Computed values

formula  space group  system  method  result  experiment
alpha-cristobalite silica  -  pressurized to 5 GPa  GGA-PBEsol  electron effective mass m* 0.47 mₑ  SiO2 (amorphous): electron mass = 0.5 m_e (film, tunnelling effective mass, thermally grown thin oxide, Fowler-Nordheim tunnelling)
tetragonal strontium iron niobate  P4/mmm  +3% equibiaxial strain in (110)  r²SCAN  strain along the (110) plane normal -2.021 %  -
CsKClI  R3m  -  GGA-PBE  bulk modulus 11 GPa  -
CdZn4O5  Imm2  -  GGA-PBEsol  average volume per atom 12.6 Å^3/atom  -
manganese(II) bromide  -  atomically thin sheet, biaxial strain ε_∥ = +0.5%  GGA-PBEsol  valence band maximum below the vacuum level 5.79 eV  -
orthorhombic ordered Al0.25In0.5Ga0.25As0.5P0.5  Pmm2  -  PET-MAD-S 1.6 (machine-learned potential)  E_form -0.45 eV atom⁻¹  -
trigonal Cu2CdSnO4  P-3m1  pressurized to 20 GPa  GGA-PBEsol  net magnetization 0.06 μB/atom  -
HfSTe  -  atomically thin sheet  MACE-MPA-0 (machine-learned potential)  lowest zone-center optical phonon frequency (negative if imaginary) 96.30 cm^-1  -